First-principles data

| formula | symmetry | system | functional | mean outward shift of the defect site's first shell of neighbours [Å] | largest shift of a host atom [Å] |
|---|---|---|---|---|---|
| YPt2Ge | P63/mmc | neutral Ge-on-Y antisite, 32-atom cell | r2SCAN | -0.024 | 0.137 |
| EuPt2Si2 | Fmmm | neutral Eu-on-Pt antisite, 30-atom cell | PBEsol | 0.255 | 0.298 |
| Pt2S2SeTe | P2/m | neutral Pt-on-Te antisite, 24-atom cell | r²SCAN+rVV10 | -0.158 | 0.404 |
| Sc4IrCu2Zn | R-3m | neutral Sc vacancy (8-fold site), 32-atom cell | r2SCAN | -0.086 | 0.320 |
| LaPt6Ge3Si | P-6m2 | neutral Ge vacancy, 33-atom cell | r2SCAN | 0.014 | 0.228 |
| Ga2AlP2As | No. 156 | neutral aluminum vacancy (VAl) (next to 1 As and 3 P), 36-atom cell | r2SCAN | -0.038 | 0.269 |
| Nb2Cr | I4/mmm | neutral Nb-on-Cr antisite, 27-atom cell | r2SCAN | 0.055 | 0.055 |
| In3Al3P4Sb2 | P1 | neutral P vacancy (site 3 of 4), 48-atom cell | r2SCAN | -0.314 | 0.747 |
| Sc4SiSe3 | No. 139 | neutral selenium vacancy (VSe) (site 2 of 2), 32-atom cell | r2SCAN | 0.004 | 0.056 |
| ε-iron carbide | - | neutral carbon vacancy (VC), 24-atom cell | r2SCAN | -0.075 | 0.079 |
| Y2Ir3NiAl4 | No. 115 | neutral antisite nickel on the yttrium sublattice (NiY), 30-atom cell | r2SCAN | -0.029 | 0.143 |
| Ba2Sr2Pd | No. 123 | neutral strontium vacancy (VSr) (10-fold site), 30-atom cell | r2SCAN | -1.704 | 1.706 |
| PbCdZn6Se8 | P-42m | neutral Se vacancy (4-fold site), 32-atom cell | r2SCAN | -0.168 | 1.098 |
| Fe3PtNi4 | No. 166 | neutral antisite platinum on the iron sublattice (PtFe), 32-atom cell | r2SCAN | 0.039 | 0.063 |
| MgZrSi2O7 | No. 5 | neutral silicon vacancy (VSi), 33-atom cell | r2SCAN | 0.266 | 1.075 |
| Sr9CaSi6 | C2/m | neutral Sr vacancy (site 1 of 3), 32-atom cell | PBEsol | 0.127 | 0.227 |
| Mo5S3Se7 | No. 8 | neutral molybdenum vacancy (VMo) (site 5 of 5), 45-atom cell | r²SCAN+D3(BJ) | 0.010 | 0.139 |
| InGa5AlSb7 | No. 8 | neutral antisite antimony on the gallium sublattice (SbGa) (site 4 of 5), 28-atom cell | r2SCAN | 0.271 | 0.353 |
| strontium monofluorophosphate | No. 14 | neutral strontium vacancy (VSr), 24-atom cell | r2SCAN | 0.111 | 0.280 |
| Zr2Zn3 | P4/mbm | neutral Zn vacancy (9-fold site), 30-atom cell | r2SCAN | -0.029 | 0.230 |
| CoPtNiSi3 | No. 160 | neutral platinum vacancy (VPt), 24-atom cell | r2SCAN | -0.015 | 0.063 |
| Mn3Zn2Ga2 | No. 12 | neutral gallium vacancy (VGa), 28-atom cell | PBEsol | -0.027 | 0.290 |
| Ba2AgCu | No. 160 | neutral copper vacancy (VCu), 28-atom cell | r2SCAN | 0.090 | 0.090 |
| CaAlF6 | Fm-3m | neutral Al vacancy, 32-atom cell | r2SCAN | -0.093 | 0.093 |